We ran r²SCAN on Rh3In4 in R-3m and found that its width of the photon-energy range with hyperbolic dispersion is 0.00 eV and its mean interband ε″ (800–2500 nm) is 25. When Sr2GeS4 in Ama2 is calculated with HSE06, the theoretical band-gap energy is 3.75 eV. We ran r²SCAN on Ca4ScAg5 in P4/mmm and found that its interband imaginary permittivity ε″ at 3 eV is 4.2 and its interband imaginary permittivity ε″ at 5 eV is 3.4. We ran r2SCAN+U on CaMnAs2O7 in P21/c and found that its conduction-band effective mass 18° off the bc-plane normal is 0.46 m₀, its electron mass 18° off the c-axis is 0.48 m₀ and its electron effective mass along b is 0.51 m₀.